Computed values

## zinc-blende GaP (F-43m), Sn atom occupying a P lattice site (Sn_P), charge -1, no free-carrier scattering, 1e20 defects/cm³
r2SCAN + T-matrix and Boltzmann transport results
remark: this method missed its lab check on dopants that give free carriers; the defect's scattering is probably a little low
lattice thermal conductivity at 300 K (with only the defect's force-constant change): 70.2 W/(m K)

## gaseous tetrakis(diethylamido)titanium (Ti(NEt2)4), C atom (bonded to 3 H and C; one of 8 alike), isolated molecule
r2SCAN+rVV10 results
bond length C-H: 1.09 Å
bond length C-C: 1.53 Å

## Si2Cl6 adsorbate on the clean (111) surface of iridium, coverage 0.98 per nm², reacted: split into SiCl2 (on Ir), SiCl3 (on Ir) and Cl (on Ir), 1 Si-Si and 2 Si-Cl bonds opened and 1 Si-Cl bond formed
r2SCAN+rVV10 results
remark: this method missed its lab check; other products may be lower
reactive adsorption energy from the gas (negative if exothermic): -4.36 eV

## gallium-doped ZrO2 in the polar Pca2_1 phase, Ga on 6.25% of cation sites with compensating V_O on 1.56% of O sites, stress-free, one quasi-random Zr30Ga2O63 cell
DFT-PBEsol results
remark: not checked against measurements
Hill bulk modulus: 194 GPa
Hill shear modulus: 85 GPa

## substrate-free HfO2 film 8 cation layers thick, cut parallel to the (101) plane of the non-polar Pbcn crystal, indexed on a 4.9 × 5.7 × 5.2 Å cell, bare
r2SCAN+rVV10 results
remark: not checked against measurements
surface energy (mean of both faces): 1.93 J/m2
energy relative to the bulk monoclinic (P21/c) phase: 735.5 meV per cation
energy of the crystal that it was cut from relative to the bulk monoclinic (P21/c) phase: 120.4 meV per cation
magnitude of the difference between its faces' vacuum levels: 0.00 eV

## tetragonal (P42/nmc) HfO2 with Ti on 6.25% of the cation sites, clamped to the polar phase's (111) plane at +1% biaxial strain, in its own lowest orientation, one quasi-random Hf30Ti2O64 cell
r2SCAN+rVV10 results
remark: the tetragonal cell is distorted, and is tetragonal only on average
mean Born effective charge of Ti: 5.19 e
mean Born effective charge of Hf: 5.26 e
mean Born effective charge of O: -2.63 e

## SiI3N(C(CH3)(NCH3))(CH3) adsorbed on Si-terminated MnP-type RhSi(011) (axes b < a < c)
rev-vdW-DF2 results
remark: this method missed its lab check on binding energies; a lower, chelated state may have been missed
harmonic free energy of adsorption at 10 Pa (200 °C): 0.14 eV
harmonic free energy of adsorption at 10 Pa (300 °C): 0.47 eV
harmonic free energy of adsorption at 10 Pa (400 °C): 0.80 eV

## diamond cubic Si (Fd-3m), substitutional S dopant complexed with the N interstitial (S_Si–N_i), charge +1, Cs symmetry, local vibrational mode: the 3rd highest of 3, mostly of atoms other than the defect's N and S
DFT (r2SCAN) results
share of the mode's kinetic energy (on a Si 1.76 Å from the defect's N): 0.51
share of the mode's kinetic energy (on a Si 1.73 Å from the defect's N): 0.19
share of the mode's kinetic energy (on a Si 1.71 Å from the defect's N): 0.15
share of the mode's kinetic energy (on the defect's N): 0.08

## hexafluoroacetylacetone (enol) adsorbed on α-quartz SiO2(0001) with 9.7 geminal silanols per nm², coverage 0.70 per nm², intact
r2SCAN+rVV10 results
net Bader charge on the adsorbate: -0.01 e
vacuum level shift on adsorption: -0.26 eV

## C + Cu system (two neutral atoms in free space), lowest electronic state found, relative to the separate atoms
scalar-relativistic LDA results
remark: not checked against measurements
interaction energy (1.5 Å apart): -2.896 eV

## reaction TiHCpCl2* → TiCpCl2* + H* on Al-terminated Al3Ti(110)
rev-vdW-DF2 results
remark: this method missed its lab check
activation barrier from the adsorbed reactant: 0.54 eV

## a regular Hf-O bond near the interface of amorphous HfO2 on amorphous In2O3, 2.0 Å into the amorphous HfO2 from interface 1, total charge 0, reaction: Hf-O + H2O → Hf-OH + H-O
r2SCAN + harmonic transition-state theory results
remark: one path at one site in one model; the bonds that change differ from those named; may include a change elsewhere in the stack; only H's modes are counted, with one too many at the saddle; no tunnelling; not checked against measurements
kinetic isotope effect on the forward rate, hydrogen over deuterium (at 125 °C): 0.9
kinetic isotope effect on the forward rate, hydrogen over deuterium (at 400 °C): 0.9
kinetic isotope effect on the reverse rate, hydrogen over deuterium (at 125 °C): 0.9
kinetic isotope effect on the reverse rate, hydrogen over deuterium (at 400 °C): 0.9

## Al adatom on the CsCl-type RhAl(210) surface with Al termination, ideal cut, lowest-energy termination
DFT (r2SCAN) results
remark: this method missed its lab check on pure metals' adatoms; uses lower magnetic states in which it wasn't relaxed
migration barrier (along [001]): 0.23 eV
activation energy of diffusion, formation plus migration (along [001], stoichiometric crystal at 300 °C): 1.61 eV
migration barrier (across [001]): 1.15 eV
activation energy of diffusion, formation plus migration (across [001], stoichiometric crystal at 300 °C): 2.54 eV

## the aqueous cleavage of the Si-C bond of Si(OH)3-CH2CH2SiH3 (a cluster model of SiC or SiCO) by F⁻, 3 further explicit waters, etchant at 1 mol/L, associative path
LC-ωPBE-D3(BJ)/SMD//B3LYP-D4 results
remark: this method missed its lab check; the change with temperature is unreliable
log10 of the Eyring rate per bond in s⁻¹ (80 °C, 1 mol/L of etchant): -15.7

## amorphous GaZnO_x (Ga/Zn = 2/1), O atom (neighbours Ga at 1.80 Å (which has 4 O), Zn at 1.88 Å (4 O), Ga at 2.02 Å (5 O)), defect-free, quenched sample 1
LAK ΔSCF on r2SCAN geometries results
remark: not checked against measurements; a learned potential made the glass
core-level O 1s binding-energy shift (relative to its element's mean in the defect-free film): -0.08 eV

## OH⁻-induced B–F cleavage of the [B(OH)3-F]⁻ anion in water, 3 further explicit waters, etchant at 1 mol/L, dissociative path
PBE0-D3(BJ)/SMD//B3LYP-D4 results
remark: this method missed its lab check; continuum solvation is poor at so high a charge
Gibbs energy barrier at 25 °C (largest rise from the reactants or any minimum reached first): 56.2 kJ/mol
log10 of the Eyring rate per bond in s⁻¹ (25 °C, 1 mol/L of etchant): 2.9

## one H substituting for O in amorphous In-Ga-Zn oxide (In:Ga:Zn = 3:1:1), Fermi level at the conduction band minimum, against ½O2 and ½H2
hybrid DFT (HSE06) results
remark: a learned potential made the glass; not checked against measurements
standard deviation over sites of the formation energy (charge +1): 0.43 eV

## Al4 Co1 La1 (Pmma), r2SCAN structure, axes b < c < a
LAK + Boltzmann transport with a constant mean free path results
remark: not checked against measurements
transverse orbital magnetoresistance Δρ/ρ (averaged over three axes, with field times mean free path at 100 T nm): 4.2 %
transverse orbital magnetoresistance Δρ/ρ (averaged over three axes, with field times mean free path at 1000 T nm): 95 %
longitudinal orbital magnetoresistance Δρ/ρ (averaged over three axes, with field times mean free path at 100 T nm): 1.0 %
longitudinal orbital magnetoresistance Δρ/ρ (averaged over three axes, with field times mean free path at 1000 T nm): 8.9 %

## vapor-phase conversion of NbF5 and Al(CH3)2Cl into NbClF4 and Al(CH3)2F by exchange of ligands
collision-limit rate theory on CCSD(T)//ωB97X-D3(BJ) results
remark: not checked against measurements; no saddle was found, and the real rate may be far lower; the pair may be trapped as a complex
log10 of an upper bound on the rate constant in cm³ molecule⁻¹ s⁻¹ (100 °C, high-pressure limit): -9.7
log10 of an upper bound on the rate constant in cm³ molecule⁻¹ s⁻¹ (200 °C, high-pressure limit): -9.7
log10 of an upper bound on the rate constant in cm³ molecule⁻¹ s⁻¹ (300 °C, high-pressure limit): -9.6
log10 of an upper bound on the rate constant in cm³ molecule⁻¹ s⁻¹ (400 °C, high-pressure limit): -9.6

## amorphous Al2O3 with 7.2 OH per nm², reaction O-[C10H23Si]* + MoCl5 → O-MoCl4* + [C10H23Si]Cl at a full inhibitor layer of (dimethylamino)dimethyl(octyl)silane (bound by SiMe2(nOct)(NMe2) + H* → SiC10H23* + C2H7N; 2.7 per nm²), less one molecule per cell,, 1.11 nm² cell
rev-vdW-DF2//r2SCAN+rVV10 results
remark: not checked against measurements; energies may be too low, as the slab itself rearranged; one patch of a glass that a learned potential made; the slab has a lower form
reaction energy (from the separated reactants to the adsorbed products): -0.81 eV

## the aqueous cleavage of the Si-Si bond of SiH2(OH)-Si(SiH3)2GeH3 (a cluster model of SiGe) by OH⁻, 3 further explicit waters, etchant at 1 mol/L, associative path
LC-ωPBE-D3(BJ)/SMD//B3LYP-D4 results
remark: this method missed its lab check
Gibbs energy of the product complex relative to the separated reactants (25 °C): -79.0 kJ/mol

## indium-doped HfO2 in the polar Pca2_1 phase, In on 18.8% of cation sites with compensating V_O on 4.69% of O sites, stress-free, one quasi-random Hf26In6O61 cell, single domain, axis 1 the long one and 3 along the polarization as counted from fluorite
DFT (LDA) results
remark: not checked against measurements; the polar phase is strongly distorted
elastic constant C11: 338 GPa
elastic constant C22: 384 GPa
elastic constant C33: 394 GPa
elastic constant C23: 138 GPa
elastic constant C13: 112 GPa
elastic constant C12: 135 GPa

## TiN(111), with a full layer of O in the places of the next N, and H on one O in three, N atom (bonded to 2 H, and to Ti of the surface) of intact adsorbed NH2, coverage 1.08 per nm²
r2SCAN+rVV10 results
remark: an idealized termination; at best metastable, as a reacted form is lower; a bond of the surface opens
bond length N-H: 1.01 Å
bond length N-Ti (to the surface): 1.89 Å
height above the adsorbate-free surface's top heavy atom: 2.5 Å

## loss of S⁻ from ZrS2 on gas-phase electron attachment to leave neutral ZrS
CCSD(T)//ωB97X-D3(BJ) results
remark: not checked against measurements; a ground state's spin is unsure
thermochemical threshold energy at 0 K: 3.05 eV